* lanthanum yttrium oxide La5YO9 (R3): MACE-MPA-0 (machine-learned potential) E_form -3.60 eV atom⁻¹
* V2O2ClBr, sheet, both in-plane lattice constants changed by +0.8%: MACE-MPA-0 (machine-learned potential) E_strain 1.235 meV atom⁻¹, average in-plane stress (tensile positive) 1.102 N/m